Relaxed structures from a DFT study of these cases:
- B on Si's site with added H near the interface of SiO2 on Si(001) (model 2)
- B on Si's site near the interface of SiO2 on Si(001) (model 2)

They can include metastable forms and reference structures, such as a clean host or a free molecule. Learned potentials proposed many of the starting structures, and made any amorphous part.

A periodic cell (BH7O84Si166), relaxed in HSE06:
258
Lattice="12.1738 0 0 0 12.1738 0 0.0833 -0.0539 29.9199" pbc="T T T"
H 12.083 8.158 0.077
Si 9.035 6.936 0.237
Si 7.021 10.738 0.564
Si 4.095 5.246 0.69
O 7.822 7.916 0.7
Si 0.92 0.401 0.847
O 8.582 5.561 0.955
Si 10.041 3.003 1.118
O 3.876 6.793 1.096
Si 11.132 7.744 1.121
H 3.513 1.218 1.171
Si 12.174 4.094 1.245
O 2.031 11.424 1.184
Si 4.901 1.742 1.254
Si 10.898 11.634 1.295
O 2.972 9.094 1.914
Si 7.301 8.837 1.97
Si 6.136 0.035 2.244
Si 1.116 2.333 2.314
Si 8.719 4.584 2.26
Si 4.728 3.749 2.386
Si 3.53 7.648 2.441
Si 9.902 1.143 2.508
Si 12.034 6.063 2.49
Si 10.982 9.645 2.497
Si 2.5 10.556 2.485
Si 5.574 8.003 3.533
Si 6.723 4.264 3.556
Si 9.019 9.18 3.645
Si 4.34 11.482 3.648
Si 7.91 0.658 3.666
Si 2.944 2.999 3.693
Si 1.781 6.67 3.723
Si 10.255 5.454 3.842
Si 11.632 1.807 3.888
Si 0.626 10.215 3.857
Si 6.114 6.122 4.908
Si 3.665 1.159 4.992
Si 7.277 2.476 5.02
Si 8.479 10.987 5.035
Si 2.377 4.831 5.065
Si 9.631 7.344 5.068
Si 4.918 9.696 5.054
Si 0.039 12.106 5.147
Si 10.954 3.648 5.165
Si 1.212 8.42 5.191
Si 4.28 5.476 6.319
Si 1.886 0.564 6.436
Si 5.45 1.843 6.387
Si 9.096 3.025 6.431
Si 7.84 6.699 6.411
Si 3.086 9.062 6.447
Si 6.69 10.36 6.42
Si 10.326 11.527 6.412
Si 0.596 4.258 6.489
Si 11.498 7.87 6.454
Si 6.079 0.016 7.745
Si 9.728 1.182 7.759
Si 1.246 2.404 7.785
Si 4.812 3.671 7.76
Si 8.483 4.867 7.761
Si 12.145 6.069 7.834
Si 3.634 7.22 7.792
Si 7.268 8.528 7.772
Si 10.935 9.717 7.787
Si 2.474 10.913 7.781
Si 7.913 0.58 9.105
Si 11.578 1.755 9.104
Si 6.669 4.236 9.112
Si 10.306 5.441 9.143
Si 5.439 7.935 9.122
Si 9.102 9.111 9.124
Si 0.63 10.287 9.118
Si 4.269 11.611 9.124
Si 2.959 3.188 9.199
Si 1.842 6.522 9.21
B 2.197 4.786 10.265
Si 10.963 3.588 10.444
Si 6.148 6.123 10.435
Si 3.635 1.272 10.47
Si 7.298 2.392 10.456
Si 9.742 7.309 10.479
Si 1.244 8.457 10.482
Si 4.863 9.784 10.48
Si 8.53 10.945 10.481
Si 0.033 12.109 10.496
H 3.185 5.109 11.106
Si 0.717 4.281 11.609
Si 5.486 1.784 11.837
Si 9.137 2.956 11.793
Si 11.559 7.935 11.842
Si 3.038 9.193 11.837
Si 6.698 10.374 11.826
Si 1.864 0.568 11.859
Si 7.937 6.734 11.853
Si 10.372 11.499 11.854
Si 4.482 5.553 11.954
Si 12.166 6.032 13.041
Si 1.257 2.485 13.054
Si 8.523 4.815 13.072
Si 9.726 1.135 13.188
Si 4.94 3.617 13.195
Si 3.691 7.388 13.163
Si 7.365 8.613 13.2
Si 6.039 12.129 13.247
Si 10.993 9.721 13.302
Si 2.435 10.946 13.326
Si 1.796 6.728 14.346
Si 11.623 1.821 14.395
Si 10.317 5.417 14.409
Si 3.07 3.04 14.461
Si 6.78 4.257 14.523
Si 5.547 7.977 14.508
Si 7.886 0.514 14.572
Si 9.15 9.171 14.68
Si 0.611 10.351 14.741
Si 4.272 11.499 14.728
Si 10.986 3.6 15.745
Si 2.561 4.985 15.655
Si 7.419 2.426 15.84
Si 6.383 6.203 15.784
Si 9.433 7.107 15.814
Si 3.667 1.29 15.923
Si 1.167 8.346 15.938
Si 12.172 0.167 15.966
Si 4.869 9.579 16.11
Si 8.503 10.987 16.134
O 7.905 6.641 16.383
Si 0.627 4.486 16.911
Si 4.245 6.038 16.984
Si 11.497 7.283 17.089
Si 10.129 0.28 17.204
Si 5.564 1.988 17.164
Si 9.371 2.603 17.16
Si 1.801 0.931 17.314
Si 3.218 8.213 17.259
Si 6.759 9.974 17.529
O 12.134 5.851 17.552
O 5.327 3.349 18.02
O 5.981 0.853 18.237
H 2.169 11.978 18.206
Si 1.476 3.021 18.483
O 11.334 8.064 18.493
O 9.144 3.368 18.619
Si 4.288 4.413 18.654
O 2.991 8.484 18.868
O 2.912 3.62 18.988
Si 6.019 11.617 19.007
O 9.953 10.166 19.132
Si 7.293 8.414 19.342
O 8.843 7.871 19.41
Si 10.518 11.662 19.364
O 6.269 7.146 19.491
Si 10.263 8.645 19.524
O 4.543 11.357 19.628
O 0.509 2.969 19.78
O 12.08 11.706 19.835
O 4.901 4.944 20.05
Si 8.923 3.214 20.221
O 7.071 11.716 20.238
O 7.915 1.987 20.489
Si 2.94 8.303 20.478
O 9.659 0.071 20.607
Si 5.397 6.364 20.631
H 7.075 9.235 20.553
O 2.34 0.015 20.797
O 10.34 2.892 20.917
O 1.449 7.879 20.936
Si 8.139 0.473 21
O 8.265 4.496 20.967
O 4.081 7.254 20.974
O 10.995 8.654 20.951
Si 3.658 11.251 20.969
Si 11.92 2.774 21.179
O 3.233 9.717 21.18
Si 0.762 12.116 21.161
O 0.197 1.333 21.744
Si 12.205 7.905 21.717
O 11.707 6.378 21.828
O 6.325 5.985 21.911
O 4.543 11.678 22.241
O 0.123 3.862 22.291
Si 7.354 4.781 22.291
O 0.627 11 22.291
H 7.971 0.339 22.448
O 6.596 3.412 22.736
Si 12.002 5.286 22.966
O 0.127 8.645 23.163
O 8.253 5.211 23.574
Si 12.222 10.216 23.558
O 4.987 1.555 23.721
O 1.139 5.781 23.744
Si 4.607 -0.006 23.772
O 10.709 10.738 23.809
O 10.807 5.289 24.033
Si 6.112 2.64 24.076
O 3.16 11.923 24.448
Si 9.414 4.788 24.628
O 5.721 11.386 24.623
O 7.326 1.868 24.834
O 9.541 3.178 24.764
O 8.207 10.621 24.795
O 0.976 10.502 24.857
O 3.22 5.226 25.038
O 5.598 6.345 24.965
O 6.318 8.869 24.976
Si 9.723 11.091 25.04
O 5.457 3.736 25.051
O 9.647 0.533 25.23
Si 1.638 5.402 25.216
Si 6.724 10.38 25.366
Si 8.824 1.912 25.458
Si 4.732 5.088 25.499
Si 2.383 10.987 25.502
O 0.967 3.978 25.641
Si 6.028 7.59 25.898
O 3.297 9.716 25.905
O 9.172 5.468 26.081
O 1.258 6.617 26.219
O 10.307 10.189 26.244
O 2.895 2.449 26.585
Si 1.365 2.912 26.8
O 7.346 7.232 26.757
O 0.436 1.562 26.861
O 4.824 7.895 26.929
O 2.125 11.762 26.891
O 8.756 2.203 27.042
O 6.655 10.54 26.994
O 4.734 5.133 27.114
H 3.607 2.637 27.202
Si 8.255 6.015 27.297
Si 3.714 8.992 27.299
O 12.006 8.505 27.518
Si 1.075 7.431 27.607
Si 11.117 9.877 27.593
Si 0.889 0.23 27.698
O 7.292 4.795 27.78
O 2.409 8.295 27.942
O 11.997 11.208 27.877
O 5.411 2.901 28.112
O 1.141 3.699 28.175
Si 5.757 4.49 28.167
O 5.48 0.276 28.299
O 4.416 10.031 28.336
Si 5.823 10.854 28.377
O 9.279 0.15 28.539
O 9.121 6.579 28.549
Si 8.858 1.711 28.561
O 0.902 6.283 28.753
O 9.995 9.789 28.78
Si 5.842 1.656 29.069
O 1.262 0.725 29.196
O 7.435 1.799 29.312
Si 1.289 4.795 29.328
O 9.844 2.648 29.43
O 5.462 5.116 29.616
Si 9.386 11.087 29.615
O 2.851 4.738 29.801

A periodic cell (BH7O84Si166, charge -1, net moment 1 μB), relaxed in HSE06:
258
Lattice="12.1738 0 0 0 12.1738 0 0.0833 -0.0539 29.9199" pbc="T T T"
H 12.078 8.159 0.072
Si 9.04 6.953 0.244
Si 7.019 10.759 0.562
Si 4.1 5.267 0.698
O 7.827 7.942 0.684
Si 0.924 0.417 0.851
O 8.584 5.585 0.97
Si 10.043 3.019 1.126
O 3.88 6.817 1.092
Si 11.136 7.76 1.13
H 3.523 1.239 1.171
O 2.034 11.437 1.178
Si 4.908 1.774 1.252
Si 0.004 4.108 1.254
Si 10.899 11.654 1.298
O 2.985 9.116 1.915
Si 7.297 8.855 1.962
Si 6.149 0.072 2.235
Si 1.125 2.348 2.322
Si 8.728 4.599 2.272
Si 4.735 3.774 2.396
Si 3.539 7.668 2.445
Si 9.912 1.162 2.521
Si 12.04 6.078 2.498
Si 10.986 9.666 2.502
Si 2.51 10.578 2.486
Si 5.585 8.014 3.535
Si 6.732 4.281 3.568
Si 9.008 9.206 3.63
Si 4.356 11.521 3.629
Si 7.916 0.677 3.674
Si 2.952 3.018 3.703
Si 1.79 6.689 3.725
Si 11.644 1.824 3.903
Si 10.264 5.468 3.855
Si 0.635 10.239 3.861
Si 6.119 6.132 4.924
Si 3.676 1.179 5
Si 7.285 2.491 5.033
Si 9.612 7.373 5.044
Si 4.946 9.743 5.02
Si 8.486 11.002 5.041
Si 2.384 4.85 5.073
Si 10.971 3.664 5.188
Si 1.218 8.438 5.191
Si 0.058 12.128 5.168
Si 4.285 5.466 6.338
Si 5.458 1.852 6.401
Si 9.107 3.039 6.446
Si 7.851 6.706 6.421
Si 11.479 7.902 6.423
Si 3.108 9.119 6.396
Si 6.702 10.365 6.425
Si 10.334 11.546 6.42
Si 1.904 0.601 6.464
Si 0.622 4.267 6.516
Si 3.696 7.303 7.716
Si 6.091 0.016 7.755
Si 9.741 1.199 7.775
Si 1.295 2.438 7.847
Si 4.827 3.662 7.795
Si 8.501 4.876 7.783
Si 12.095 6.103 7.786
Si 7.266 8.527 7.784
Si 10.936 9.73 7.79
Si 2.483 10.927 7.783
Si 1.729 6.995 8.918
Si 7.924 0.582 9.117
Si 11.588 1.8 9.117
Si 6.684 4.245 9.13
Si 9.104 9.116 9.127
Si 0.613 10.358 9.116
Si 4.292 11.567 9.131
Si 10.323 5.453 9.172
Si 5.458 7.892 9.15
Si 3.035 3.137 9.303
H 2.234 5.589 9.87
Si 12.199 -0.014 10.506
Si 3.679 1.2 10.494
Si 7.314 2.389 10.469
Si 11.035 3.621 10.479
Si 6.024 6.049 10.495
Si 9.705 7.306 10.489
Si 1.197 8.585 10.521
Si 4.864 9.741 10.487
Si 8.529 10.94 10.488
B 2.541 4.606 10.637
Si 0.819 4.236 11.684
Si 4.122 5.338 11.72
Si 9.171 2.958 11.791
Si 7.873 6.697 11.832
Si 6.697 10.347 11.831
Si 1.877 0.544 11.875
Si 5.505 1.77 11.866
Si 11.538 7.906 11.851
Si 3.049 9.149 11.867
Si 10.375 11.492 11.857
Si 1.263 2.431 13.113
Si 8.514 4.803 13.066
Si 12.184 6.005 13.05
Si 3.683 7.245 13.069
Si 9.723 1.122 13.193
Si 4.908 3.64 13.15
Si 7.35 8.575 13.196
Si 10.987 9.703 13.304
Si 2.436 10.914 13.335
Si 6.043 12.102 13.253
Si 1.807 6.719 14.343
Si 11.614 1.778 14.42
Si 10.314 5.4 14.398
Si 3.097 3.003 14.475
Si 6.753 4.236 14.491
Si 5.505 7.91 14.454
Si 7.882 0.496 14.576
Si 9.139 9.147 14.673
Si 4.272 11.474 14.732
Si 0.607 10.323 14.75
Si 2.554 4.957 15.647
Si 10.978 3.58 15.742
Si 7.404 2.42 15.824
Si 6.376 6.176 15.761
Si 9.427 7.084 15.807
Si 3.672 1.258 15.944
Si 1.164 8.318 15.944
Si 12.163 0.131 15.987
Si 4.859 9.524 16.071
Si 8.497 10.963 16.131
O 7.895 6.625 16.371
Si 0.622 4.464 16.904
Si 4.241 6.01 16.974
Si 11.491 7.256 17.088
Si 10.113 0.26 17.209
Si 5.57 1.966 17.169
Si 9.356 2.584 17.151
Si 1.797 0.903 17.324
Si 3.215 8.186 17.254
Si 6.743 9.939 17.506
O 12.126 5.825 17.557
O 5.324 3.313 18.049
O 6.024 0.831 18.232
H 2.155 11.958 18.23
Si 1.47 3.001 18.476
O 11.326 8.03 18.501
O 9.129 3.338 18.621
Si 4.281 4.391 18.65
O 3.002 8.475 18.868
O 2.903 3.603 18.991
Si 6.026 11.591 18.991
O 9.957 10.149 19.131
Si 7.281 8.396 19.328
O 8.835 7.859 19.423
Si 10.51 11.648 19.366
O 6.267 7.119 19.483
Si 10.258 8.627 19.523
O 4.545 11.366 19.623
O 0.505 2.959 19.782
O 12.074 11.696 19.842
O 4.883 4.929 20.054
Si 8.915 3.188 20.22
O 7.078 11.679 20.226
O 7.911 1.961 20.507
Si 2.948 8.301 20.474
H 7.046 9.212 20.54
O 9.657 0.044 20.623
Si 5.39 6.348 20.622
O 2.338 0.01 20.8
O 10.334 2.876 20.92
O 1.456 7.886 20.942
Si 8.133 0.441 20.999
O 8.261 4.475 20.965
O 4.084 7.249 20.979
O 10.992 8.646 20.952
Si 3.661 11.252 20.961
Si 11.915 2.765 21.176
O 3.247 9.715 21.178
Si 0.76 12.11 21.16
O 0.197 1.327 21.75
Si 12.208 7.904 21.714
O 11.716 6.374 21.824
O 6.32 5.972 21.905
O 4.542 11.687 22.236
O 0.113 3.855 22.293
Si 7.353 4.772 22.285
O 0.631 10.996 22.294
H 7.951 0.302 22.446
O 6.597 3.406 22.742
Si 12.002 5.282 22.962
O 0.123 8.641 23.164
O 8.251 5.213 23.567
Si 12.222 10.212 23.558
O 4.983 1.559 23.732
O 1.138 5.776 23.742
Si 4.604 -0.003 23.767
O 10.711 10.739 23.812
O 10.805 5.295 24.031
Si 6.11 2.643 24.084
O 3.158 11.923 24.444
Si 9.411 4.795 24.623
O 5.72 11.389 24.617
O 7.323 1.874 24.848
O 9.539 3.184 24.757
O 8.207 10.63 24.797
O 0.975 10.499 24.859
O 3.222 5.24 25.038
O 5.601 6.357 24.968
O 6.323 8.877 24.979
Si 9.724 11.098 25.041
O 5.455 3.746 25.051
O 9.649 0.541 25.227
Si 1.638 5.413 25.217
Si 6.724 10.391 25.367
Si 8.826 1.92 25.46
Si 4.733 5.1 25.5
Si 2.381 10.99 25.501
O 0.97 3.991 25.65
Si 6.033 7.6 25.903
O 3.299 9.722 25.905
O 9.17 5.474 26.077
O 1.259 6.634 26.214
O 10.307 10.198 26.247
O 2.902 2.463 26.582
Si 1.373 2.923 26.807
O 7.353 7.242 26.759
O 0.442 1.575 26.862
O 4.83 7.907 26.934
O 2.126 11.771 26.887
O 8.774 2.218 27.042
O 6.652 10.556 26.992
O 4.734 5.149 27.114
H 3.616 2.646 27.199
Si 8.259 6.023 27.301
Si 3.718 9.004 27.302
O 12.009 8.519 27.517
Si 1.077 7.442 27.608
Si 11.119 9.89 27.597
Si 0.894 0.241 27.7
O 7.291 4.806 27.778
O 2.413 8.304 27.942
O 11.999 11.22 27.873
O 5.409 2.917 28.102
O 1.154 3.707 28.183
Si 5.756 4.505 28.168
O 5.475 0.296 28.291
O 4.417 10.048 28.334
Si 5.824 10.875 28.38
O 9.28 0.162 28.535
Si 8.864 1.724 28.563
O 9.127 6.581 28.552
O 0.904 6.29 28.747
O 9.998 9.804 28.783
Si 5.84 1.674 29.066
O 1.268 0.736 29.196
O 7.434 1.816 29.298
Si 1.294 4.807 29.337
O 9.847 2.658 29.435
O 5.463 5.133 29.614
Si 9.386 11.103 29.62
O 2.857 4.758 29.803

A periodic cell (BH7O84Si166, charge -2), relaxed in HSE06:
258
Lattice="12.1738 0 0 0 12.1738 0 0.0833 -0.0539 29.9199" pbc="T T T"
H 12.075 8.151 0.08
Si 9.045 6.928 0.254
Si 7.036 10.738 0.585
Si 4.104 5.242 0.713
O 7.833 7.908 0.714
Si 0.934 0.401 0.869
O 8.59 5.541 0.944
Si 10.054 3.002 1.139
O 3.881 6.791 1.108
Si 11.142 7.736 1.141
H 3.527 1.22 1.162
O 2.044 11.419 1.192
Si 4.914 1.742 1.273
Si 0.014 4.091 1.271
Si 10.912 11.629 1.309
O 2.985 9.094 1.917
Si 7.316 8.832 1.992
Si 6.144 0.033 2.265
Si 1.132 2.33 2.338
Si 8.731 4.586 2.274
Si 4.743 3.747 2.408
Si 9.92 1.139 2.521
Si 12.052 6.063 2.513
Si 3.542 7.649 2.46
Si 10.995 9.641 2.513
Si 2.512 10.552 2.501
Si 5.59 8.004 3.547
Si 6.74 4.269 3.575
Si 7.927 0.658 3.679
Si 2.957 3.003 3.718
Si 1.802 6.667 3.747
Si 9.035 9.179 3.669
Si 4.346 11.48 3.671
Si 11.641 1.815 3.913
Si 10.264 5.456 3.855
Si 0.638 10.213 3.875
Si 6.127 6.128 4.923
Si 3.673 1.16 5.019
Si 7.293 2.473 5.034
Si 2.396 4.83 5.097
Si 9.657 7.343 5.096
Si 4.93 9.694 5.074
Si 8.489 10.989 5.055
Si 10.976 3.665 5.191
Si 1.228 8.421 5.214
Si 0.054 12.109 5.165
Si 4.301 5.474 6.345
Si 5.475 1.83 6.402
Si 9.111 3.031 6.445
Si 7.859 6.696 6.428
Si 6.702 10.355 6.442
Si 10.338 11.534 6.431
Si 1.894 0.559 6.468
Si 0.626 4.263 6.531
Si 11.526 7.862 6.495
Si 3.101 9.057 6.473
Si 6.074 0.003 7.77
Si 9.734 1.189 7.781
Si 1.246 2.396 7.81
Si 4.883 3.67 7.756
Si 8.51 4.869 7.785
Si 3.652 7.219 7.817
Si 7.279 8.521 7.79
Si 10.95 9.723 7.803
Si 2.493 10.911 7.804
H 2.482 4.712 7.928
Si 0.027 6.072 7.888
Si 7.912 0.585 9.117
Si 11.584 1.759 9.127
Si 2.903 3.518 9.053
Si 6.698 4.251 9.132
Si 5.457 7.92 9.14
Si 9.113 9.11 9.134
Si 0.637 10.3 9.136
Si 10.335 5.451 9.156
Si 4.261 11.637 9.166
Si 1.914 6.486 9.274
Si 3.612 1.381 10.393
Si 7.3 2.394 10.473
Si 11.03 3.614 10.469
B 2.434 4.915 10.51
Si 6.022 6.075 10.482
Si 9.715 7.298 10.493
Si 1.244 8.459 10.477
Si 4.849 9.777 10.478
Si 8.528 10.944 10.487
Si 0.047 12.12 10.515
Si 0.819 4.317 11.627
Si 4.065 5.416 11.658
Si 1.91 0.585 11.836
Si 5.449 1.79 11.821
Si 9.163 2.967 11.783
Si 7.869 6.712 11.826
Si 11.552 7.929 11.838
Si 6.684 10.372 11.823
Si 3.027 9.179 11.851
Si 10.376 11.498 11.856
Si 12.161 6.028 13.047
Si 1.263 2.48 13.05
Si 4.872 3.684 13.084
Si 8.504 4.816 13.057
Si 3.682 7.291 13.061
Si 9.722 1.138 13.183
Si 7.343 8.597 13.185
Si 6.029 12.143 13.227
Si 10.985 9.712 13.3
Si 2.431 10.954 13.311
Si 1.8 6.744 14.324
Si 11.622 1.82 14.382
Si 3.086 3.033 14.436
Si 10.297 5.421 14.396
Si 5.502 7.936 14.448
Si 6.718 4.26 14.454
Si 7.871 0.518 14.557
Si 9.133 9.161 14.663
Si 0.608 10.35 14.732
Si 4.267 11.498 14.713
Si 2.545 4.978 15.625
Si 10.971 3.6 15.727
Si 6.367 6.194 15.745
Si 7.386 2.445 15.799
Si 9.413 7.101 15.801
Si 3.665 1.29 15.91
Si 1.158 8.342 15.929
Si 12.163 0.167 15.954
Si 4.852 9.551 16.06
Si 8.491 10.983 16.112
O 7.882 6.638 16.372
Si 0.615 4.488 16.885
Si 4.232 6.028 16.953
Si 5.557 1.987 17.148
Si 9.342 2.607 17.127
Si 11.486 7.277 17.073
Si 10.111 0.285 17.181
Si 3.209 8.204 17.237
Si 1.796 0.934 17.297
O 12.121 5.846 17.547
Si 6.739 9.959 17.493
O 5.317 3.33 18.038
O 5.997 0.85 18.219
H 2.155 11.994 18.21
Si 1.467 3.026 18.455
O 11.326 8.043 18.495
O 9.12 3.356 18.608
Si 4.275 4.414 18.631
O 3.001 8.484 18.86
O 2.897 3.63 18.983
Si 6.02 11.608 18.974
O 9.966 10.168 19.125
Si 7.279 8.421 19.317
Si 10.517 11.672 19.337
O 8.833 7.885 19.421
O 6.273 7.137 19.488
Si 10.26 8.645 19.512
O 4.547 11.372 19.624
O 0.507 2.979 19.769
O 12.078 11.711 19.83
O 4.883 4.945 20.039
Si 8.913 3.205 20.204
O 7.076 11.704 20.209
O 7.909 1.982 20.502
Si 2.946 8.307 20.462
H 7.045 9.236 20.532
O 9.661 0.07 20.595
Si 5.391 6.359 20.615
O 2.341 0.022 20.804
O 10.333 2.897 20.906
O 1.456 7.884 20.933
O 10.993 8.656 20.946
Si 8.138 0.458 20.978
O 8.259 4.488 20.961
O 4.085 7.261 20.977
Si 3.66 11.255 20.957
Si 0.759 12.126 21.149
Si 11.915 2.781 21.159
O 3.233 9.722 21.171
O 0.195 1.343 21.735
Si 12.209 7.913 21.705
O 11.714 6.385 21.834
O 6.313 5.973 21.905
O 4.541 11.675 22.239
O 0.111 3.865 22.285
Si 7.349 4.776 22.281
O 0.623 11.017 22.29
H 7.964 0.308 22.426
O 6.6 3.406 22.743
Si 12 5.287 22.965
O 0.132 8.653 23.154
O 8.249 5.21 23.567
Si 12.226 10.223 23.551
O 4.996 1.548 23.727
Si 4.613 -0.013 23.768
O 1.135 5.77 23.753
O 10.713 10.74 23.813
O 10.802 5.292 24.033
Si 6.116 2.637 24.082
O 3.169 11.922 24.454
Si 9.408 4.792 24.625
O 5.728 11.377 24.619
O 9.538 3.181 24.764
O 8.212 10.617 24.805
O 7.327 1.871 24.851
O 0.982 10.505 24.852
O 3.221 5.23 25.046
O 5.6 6.342 24.975
O 6.324 8.864 24.983
Si 9.728 11.091 25.046
O 5.452 3.733 25.05
O 9.648 0.534 25.231
Si 1.637 5.4 25.226
Si 6.728 10.377 25.375
Si 8.829 1.915 25.468
Si 4.732 5.085 25.509
Si 2.387 10.988 25.505
O 0.972 3.974 25.654
Si 6.03 7.588 25.908
O 3.299 9.716 25.909
O 9.164 5.471 26.078
O 1.259 6.619 26.226
O 10.317 10.19 26.247
O 2.906 2.463 26.598
Si 1.373 2.914 26.821
O 7.347 7.231 26.766
O 0.447 1.562 26.874
O 4.823 7.895 26.933
O 2.132 11.765 26.892
O 6.657 10.539 26.998
O 8.779 2.206 27.05
O 4.737 5.127 27.122
H 3.612 2.625 27.229
Si 8.256 6.013 27.309
Si 3.718 8.998 27.307
O 12.01 8.504 27.52
Si 1.078 7.429 27.62
Si 11.121 9.877 27.603
Si 0.9 0.229 27.714
O 7.291 4.792 27.78
O 2.412 8.299 27.944
O 12.008 11.205 27.875
O 5.414 2.897 28.122
O 1.146 3.702 28.191
Si 5.758 4.486 28.181
O 5.496 0.277 28.305
O 4.424 10.036 28.337
Si 5.839 10.854 28.397
O 9.291 0.153 28.547
Si 8.876 1.716 28.576
O 9.125 6.578 28.554
O 0.914 6.279 28.759
O 9.997 9.794 28.781
Si 5.851 1.654 29.09
O 1.277 0.718 29.207
O 7.446 1.81 29.309
O 9.858 2.654 29.44
Si 1.298 4.793 29.355
O 5.467 5.12 29.623
Si 9.396 11.092 29.634
O 2.867 4.738 29.802
